First-principles data

r²SCAN predicts that V₄MoFe₃ [Pmmm, No. 47] has a reflection dip wavelength λ_dip of 600 nm and a reflectance at the dip minimum of 54 %. r²SCAN predicts that LaPd9Au3 [C2/m] has a reflection dip wavelength λ_dip of 420 nm and a reflectance at the dip minimum of 51 %.